amorphous HfO2 with 6.7 F/nm², reaction Hf* + 4 F* + 3 CH4(g) → Hf vacancy + HfF(CH3)3(g) + 3 HF(g) at a top Hf atom (originally bonded to 5 F and 1 O), lateral cell area of 1.19 nm² by HSE06-D3(BJ)//r²SCAN+rVV10 (remark: r2SCAN+rVV10 missed its lab check on which materials etch; one patch of a glass that a learned potential made; the surface is metastable, as it has a lower form) → overall reaction energy per removed atom 10.84 eV
reaction IrCp(CO)2(g) + 23/2 N2O(g) → Ir(s) + 5 CO2(g) + 2 CO(g) + H2(g) + 23/2 N2(g) + 3/2 H2O(g) by rev-vdW-DF2 (remark: this method missed its lab check, putting depositions too far uphill) → ΔE_elec of reaction -25.99 eV, free energy change of the reaction at 200 °C, 1 bar of each gas -32.62 eV, free energy change of the reaction at 300 °C, 1 bar of each gas -33.84 eV, free energy change of the reaction at 400 °C, 1 bar of each gas -35.09 eV